Calculated properties

WC gives MnSn4 (Fmmm) (remark: doubtful: it includes the strain energy of another functional's geometry) a formation energy from the elements of 0.04 eV/atom.

HSE06 gives NpNi₂ (R-3m) (under uniaxial strain of +1.5% in the [0001] direction) an electronic DOS in a window of about ±0.4 eV centered on the Fermi energy of 0.393 states/eV per atom.

rev-vdW-DF2 predicts that HfZrVTe₆ (R3) has an electronic DOS in a window of about ±0.2 eV centered on the Fermi energy of 0.515 states/eV per atom, a spin polarisation in the vicinity of the Fermi level of 62.06 % and a highest spin magnetic moment among all atomic sites of 1.572 μB.

LDA predicts that InMoIr2 (P4/mmm) has an electronic DOS in a window of about ±0.2 eV centered on the Fermi energy of 0.494 states/eV per atom and a mean magnitude of the group velocity on the Fermi surface of 6.228 10⁵ m/s.